r2SCAN+rVV10 predicts that the (01-12) surface of TaNa3Br2F6 (space group P-3) has an ionization potential of 7.22 eV.

r2SCAN gives AcGaO3 (space group R-3c) an E_form of -2.96 eV/atom.

r2SCAN predicts that the neutral O vacancy in SnTiCa2O6 (space group P21/c) (μ_O at the O-rich limit) has a defect formation energy of 4.65 eV.

PBE predicts that the (0001) surface of YHf2W6 (space group P-3m1) (another cut) has a surface energy of 2.18 J m-2.

r2SCAN+rVV10 predicts that the (0001) surface of ScTlTe2 (space group R-3m) has a surface energy of 0.34 J m-2.

r2SCAN+U, scaled to measurement gives defect chalcopyrite Al2CdSe4 (space group I-4) (ion: Mn2+) a r²SCAN+U emission energy Eem of Mn²⁺ of 2.20 eV.

HSE (33% exact exchange) defect energies in mass action predicts that a crystal of GaAs with zinc doping of 10^17 per cm³, thermally annealed at 475 °C following 475 °C growth at anion share 0.33 under hydrogen at 10^−1 bar has a log₁₀ of the hole density in cm⁻³ of 16.98 and a chemical-potential supersaturation of -0.573 eV.

r2SCAN predicts that GaAu (space group Pnma) has an E_form of -0.22 eV/atom.

r2SCAN predicts that BeSr2Ge2O7 (space group P-421m) has an E_form of -2.61 eV/atom.

r2SCAN+rVV10 gives the (121) surface of Au2Ca (space group Imma) a workfunction of 3.58 eV.

r2SCAN+D4 predicts that GdSI (space group Pmmn) has a volume per atom of 35.7 Å³ per atom.

PBE gives the (111) surface of AlPt2 (space group Fm-3m) a workfunction of 5.19 eV.

r2SCAN+rVV10 gives PtLa (space group Cmcm) an E_form of -1.24 eV/atom. As measured, it has a formation enthalpy of -199 kJ/mol (298 K, high temperature calorimetry).

r2SCAN+rVV10 predicts that MoSeBr (space group F-43m) has a calculated density of 6.44 g/cc, an energy relative to competing phases of 11 meV per atom and an energy of cohesion of 4.15 eV/atom.

DD-RSH-CAM, with the vacuum from r2SCAN+rVV10 gives the (10-14) surface of LiTlO2 (space group R-3m) an ionization energy (IE) calculated with the DD-RSH-CAM hybrid functional of 6.73 eV and an electron affinity χ calculated with DD-RSH-CAM of 3.85 eV.

r2SCAN gives AuPt4IrHf2 (space group P-62m) a calculated density of 19.51 g/cc, an energy of cohesion of 6.69 eV/atom and a Fermi-level density of states of 0.282 per eV per atom.

embedded-cluster CASCI(3,5) on r2SCAN orbitals gives Mo3+-activated Cs2NaYCl6 a ²E excitation energy of 1.274 eV, a ⁴A_2 → ⁴T_2 absorption energy of 2.542 eV, a Stokes shift of the ⁴T_2 state of 0.593 eV and a photon energy of the emitted light of 1.274 eV.

r2SCAN+rVV10 predicts that half-Heusler RhHfSb (space group F-43m) has a volume per atom of 20.3 Å³ per atom.

r2SCAN+rVV10 predicts that ZrSeS (space group C2/m) has an E_form of -1.61 eV/atom.

RPBE predicts that the (001) surface of GaInNi4Tm2 (space group Pmm2) has an adsorption energy of atomic hydrogen at the GGA-RPBE level of -0.22 eV, an adsorption energy of atomic nitrogen at the GGA-RPBE level of -0.35 eV and a RPBE adsorption energy of H relative to that of N of 0.14 eV.

HSE (33% exact exchange) defect energies in mass action predicts that SnS (dopant: Tl, doping density: 10^17.7/cm³, growth: 360 °C at anion share 1) (remark: an upper limit) has a log10 of the compensating charge concentration in cm⁻³ of 12.

r2SCAN-D4 predicts that Mg MOF-74 with Ni on 2 of six sites and Cl on its rings has a PH3 binding energy (BE) of 102 kJ/mol, a CO2 binding energy (BE) of 58.9 kJ/mol, a calculated density of 1.28 g/cc and a diameter of the largest sphere that can pass through the pores of 7.9 angstrom.

r2SCAN gives CaSrSiSe2S2 (space group Pnma) an E_form of -1.68 eV/atom.

PBEsol gives MoS2: monolayer MoS2 with 2 O and 2 H added, and 2 S removed, structure 515a24 an E − E_start of -2.36 eV.